Calculations on the (1 0 0) facet of UFeSi in Pnma, No. 62 (outermost layer Si, subsurface Fe) with r2SCAN yield a site-projected magnetic moment of the outermost Fe atoms of 0.73 μB and a site-projected magnetic moment of the outermost U atoms of 2.38 μB.
Calculations on the point defect Si_Al in CuAlGeS₄ in I4̄, No. 82 with r2SCAN with HSE06 band edges yield a (−1/−2) defect level above the top of the valence band of 2.78 eV, a (−1/−2) defect level below the bottom of the conduction band of 0.19 eV, a (−2/−3) defect level above the top of the valence band of 2.91 eV and a (−2/−3) defect level below the bottom of the conduction band of 0.06 eV.
With r2SCAN with HSE06 band edges, we obtain for the point defect Hᵢ in copper selenophosphate in Pmn2₁, No. 31 a (+1/−1) defect level above the top of the valence band of 0.38 eV and a (+1/−1) defect level below the bottom of the conduction band of 0.69 eV.
With RPA+ on HSE06's orbitals, we obtain for Ti migration by the interstitial mechanism in WS2 (bulk 2H, charge +1, unpaired electrons: 3) (remark: The program warned of gap_may_close; this method missed its lab check) a migration energy barrier E_m within the (0 0 1) plane of 0.92 eV.
Calculations on the (1 0 0) facet of ZrAuIn in F4̄3m, No. 216 (outermost layer a half layer of Au, subsurface ZrIn) with r2SCAN yield a vacuum work function of 4.2 eV.
Calculations on the (201) surface of Sr2CaAg2 in P4/mbm (ending in Ag over Sr) with r2SCAN yield a mean in-plane tensile surface stress of 0.1 N/m.
With DD-RSH-CAM, we obtain for the point defect v_S in olivine-type Mg₂SiS₄ (Wyckoff position 8d at (0.17, 0.52, 0.25)) (remark: further charges may be stable) a (+2/+1) defect level above the top of the valence band of 1.90 eV, a (+2/+1) defect level below the bottom of the conduction band of 2.89 eV, a (+1/0) defect level above the top of the valence band of 2.18 eV, a (+1/0) defect level below the bottom of the conduction band of 2.61 eV, a (0/−2) defect level above the top of the valence band of 4.56 eV and a (0/−2) defect level below the bottom of the conduction band of 0.23 eV.
With HSE06, we obtain for a random alloy of Ba3NbAsO8 in R-3m a bandgap calculated with spin–orbit coupling (SOC) of 6.28 eV.
With r2SCAN+U, we obtain for the (1 0 0) facet of AlVO₃ in P1̄, No. 2 (outermost layer O, subsurface O and AlV) an outward displacement of the outermost O atoms relative to the slab centre of -0.11 Å.
With r2SCAN+rVV10 with HSE06 band edges, we obtain for the point defect Sb_Ga in CuAu-I-type Ga₂SbAs (remark: further charges may be stable) a (+2/+1) defect level above the top of the valence band of 0.16 eV, a (+2/+1) defect level below the bottom of the conduction band of 0.50 eV, a (+1/0) defect level above the top of the valence band of 0.44 eV and a (+1/0) defect level below the bottom of the conduction band of 0.22 eV.
Calculations on the (0 0 1) facet of IrSb₂ in P2₁/c, No. 14 (outermost layer Sb, subsurface Sb and Ir, from the bulk band edges) with r2SCAN yield a CBM depth below vacuum of 4.2 eV.
With r2SCAN with HSE06 band edges, we obtain for vanadium substituting for dysprosium in Dy₂OS₂ in P2₁/c, No. 14 (Wyckoff 4e, x = 0.08, y = 0.14, z = 0.32) a PL FWHM (300 K, hole capture, initial charge -1) of 0.53 eV.
With r2SCAN with HSE06 band edges, we obtain for Zr on Pr's site in PrHo3S6 in P21/m (remark: further charges may be stable) a number of unpaired electrons outside 4f shells in charge state +1 of 0.00 and a number of unpaired electrons outside 4f shells in charge state 0 of 1.
Calculations on the (101̄0) facet of Rh₅B₄ in P6₃/mmc, No. 194 (outermost layer a half layer of Rh, subsurface Rh₃B₄) with r2SCAN yield a vacuum work function of 4.6 eV.
Calculations on the point defect O_F in La₃Mo₄O₁₆F in P1̄, No. 2 (at the allowed chemical potentials that minimize its formation energy) with r2SCAN with HSE06 band edges yield an energy of formation for net charge +1 with the electron chemical potential at the VBM of 0.00 eV, an energy of formation for net charge 0 with the electron chemical potential at the VBM of 1.76 eV and an energy of formation for net charge -1 with the electron chemical potential at the VBM of 3.67 eV.
Calculations on the Ca_Zr–La_Zr center in m-zirconium oxide with HSE06 (remark: the host may rearrange around Ca_Zr–La_Zr(+2); another spin is within 0.1 eV) yield a defect magnetic moment μ in the q = +2 state of 1 μB.
With HSE06, we obtain for the point defect F_O in CsSb(PO₄)₂ in P3̄, No. 147 (2d (1/3, 2/3, z) with z = 0.15) a (+1/−1) defect level above the top of the valence band of 3.28 eV and a (+1/−1) defect level below the bottom of the conduction band of 1.96 eV.
Calculations on the point defect Hᵢ in MgZnO₂ in Pmc2₁, No. 26 with DD-RSH-CAM yield a (+1/−1) defect level above the top of the valence band of 5.15 eV and a (+1/−1) defect level below the bottom of the conduction band of 0.59 eV.
With r2SCAN, we obtain for the (1 0 0) facet of strontium hafnate in Pnma, No. 62 (outermost layer 2 O, subsurface SrO, from the bulk band edges) an ionization potential of 6.6 eV.
Calculations on the point defect F_S in niobium trisulfide in P2₁/c, No. 14 (Wyckoff 4e, x = 0.13, y = 0.07, z = 0.92) with HSE06 (remark: further charges may be stable) yield a (0/−1) defect level above the top of the valence band of 0.76 eV and a (0/−1) defect level below the bottom of the conduction band of 0.34 eV.
With r2SCAN with HSE06 band edges, we obtain for the point defect W_Mo in WMoO₆ in Amm2, No. 38 an unpaired-spin count for q = +3 of 1, an unpaired-spin count for q = +2 of 0.00 and an unpaired-spin count for q = 0 of 0.00.
With r2SCAN+rVV10 with HSE06 band edges, we obtain for the point defect Ni_Ge in Ge₄Te₃Se in R3m, No. 160 (9b (0.16, 0.84, 0.33)) an unpaired-spin count for q = 0 of 2 and an unpaired-spin count for q = -2 of 0.00.
With r2SCAN, we obtain for the neutral point defect v_Co in cobalt in Fm3̄m, No. 225 (under cobalt-rich conditions) an unrelaxed E_form of 1.86 eV and a change in net magnetic moment of -1.6 μB.
Calculations on a random solid solution of TiPt₀.₇₅Ir₂.₂₅ in Pm3̄m, No. 221 with r2SCAN yield an E_mix of -17.4 meV/atom, a mixing enthalpy interaction parameter of -0.123 eV per shared site, a crystallographic density D_x of 18.04 g/cm³ and a relative volume deviation from Vegard's law of -0.3 %.